Relaxed structures from a DFT study of the reaction Cu(iPr-amd)* → Cu(CH3CH(CH2)NC(CH3)NCH(CH3)CH3)* + H* on Al-terminated θ-CuAl2(001) precovered with 0.5 iPr-amd per nm²

They can include metastable forms and reference structures, such as a clean host or a free molecule. Learned potentials proposed many of the starting structures, and made any amorphous part.

A slab (Al80C8Cu30H17N2), relaxed in rev-vdW-DF2 with the first 60 atoms held:
137
Lattice="13.5152 0 0 0 13.5152 0 0 0 25" pbc="T T F"
Al 2.275 0.068 6
Al 5.474 0.428 6
Al 13.447 2.275 6
Al 3.131 2.635 6
Al 7.681 2.771 6
Al 10.88 3.131 6
Al 5.338 4.978 6
Al 8.537 5.338 6
Al 13.087 5.474 6
Al 2.771 5.834 6
Al 10.744 7.681 6
Al 0.428 8.041 6
Al 4.978 8.177 6
Al 8.177 8.537 6
Al 2.635 10.384 6
Al 5.834 10.744 6
Al 10.384 10.88 6
Al 0.068 11.24 6
Al 8.041 13.087 6
Al 11.24 13.447 6
Cu 0 0 7.218
Cu 9.461 1.352 7.218
Cu 5.406 2.703 7.218
Cu 1.352 4.055 7.218
Cu 10.812 5.406 7.218
Cu 6.758 6.758 7.218
Cu 2.703 8.109 7.218
Cu 12.164 9.461 7.218
Cu 8.109 10.812 7.218
Cu 4.055 12.164 7.218
Al 3.987 0.924 8.435
Al 7.186 1.284 8.435
Al 11.736 1.419 8.435
Al 1.419 1.779 8.435
Al 9.393 3.627 8.435
Al 12.591 3.987 8.435
Al 3.627 4.122 8.435
Al 6.826 4.482 8.435
Al 1.284 6.33 8.435
Al 4.482 6.69 8.435
Al 9.033 6.826 8.435
Al 12.232 7.186 8.435
Al 6.69 9.033 8.435
Al 9.889 9.393 8.435
Al 0.924 9.529 8.435
Al 4.122 9.889 8.435
Al 12.096 11.736 8.435
Al 1.779 12.096 8.435
Al 6.33 12.232 8.435
Al 9.529 12.591 8.435
Cu 0 0 9.653
Cu 9.461 1.352 9.653
Cu 5.406 2.703 9.653
Cu 1.352 4.055 9.653
Cu 10.812 5.406 9.653
Cu 6.758 6.758 9.653
Cu 2.703 8.109 9.653
Cu 12.164 9.461 9.653
Cu 8.109 10.812 9.653
Cu 4.055 12.164 9.653
Al 4.999 8.225 10.745
Al 2.284 0.108 10.818
Al 5.503 0.421 10.798
Al 13.4 2.292 10.78
Al 3.139 2.673 10.838
Al 7.673 2.807 10.773
Al 8.526 5.328 10.785
Al 13.106 5.487 10.778
Al 0.433 8.01 10.785
Al 8.215 8.52 10.797
Al 2.614 10.385 10.817
Al 5.84 10.748 10.831
Al 10.392 10.889 10.821
Al 0.08 11.226 10.819
Al 8.038 13.104 10.812
Al 11.23 13.445 10.829
Al 10.858 3.151 10.866
Al 5.315 4.97 10.883
Al 2.786 5.816 10.883
Al 10.762 7.664 10.873
Cu 9.463 1.399 12.141
Cu 5.368 2.702 12.085
Cu 1.378 4.044 12.079
Cu 6.772 6.709 12.117
Cu 2.675 8.084 12.12
Cu 12.17 9.414 12.148
Cu 8.11 10.819 12.13
Cu 4.058 12.16 12.143
Cu 13.506 13.511 12.129
Cu 10.808 5.405 12.16
Al 9.054 3.745 13.039
Al 4.51 6.753 12.967
Al 12.564 7.053 13.037
Al 3.925 0.939 13.054
Al 7.181 1.332 13.076
Al 11.773 1.522 13.082
Al 1.418 1.782 13.063
Al 12.633 4.003 13.085
Al 9.023 6.839 13.113
Al 6.677 9.016 13.066
Al 9.858 9.324 13.086
Al 0.928 9.525 13.108
Al 4.186 9.846 13.056
Al 12.04 11.725 13.08
Al 1.751 12.019 13.077
Al 6.369 12.343 13.081
Al 9.57 12.607 13.086
Al 6.486 4.511 13.4
Al 1.575 6.151 13.398
Al 3.517 3.81 13.575
N 5.053 4.566 14.797
N 2.754 5.343 14.803
C 4.194 5.814 14.776
H 6.018 2.019 15.547
H 0.428 3.938 15.562
H 5.603 7.181 15.69
H 3.929 7.76 15.693
C 4.557 6.865 15.823
H 4.286 2.15 15.938
H 1.872 2.98 15.968
H 7.573 4.017 16.006
H 0.434 6.478 16.001
C 5.291 2.501 16.222
C 1.295 3.879 16.24
C 5.398 4.022 16.163
C 2.148 5.142 16.17
C 6.785 4.476 16.628
H 6.903 5.567 16.571
C 1.336 6.358 16.624
H 1.917 7.288 16.558
H 4.665 4.423 16.878
H 2.972 5.011 16.887
H 4.441 6.524 16.867
H 5.5 2.147 17.243
H 0.908 3.741 17.262
H 6.958 4.166 17.67
H 1.009 6.231 17.667
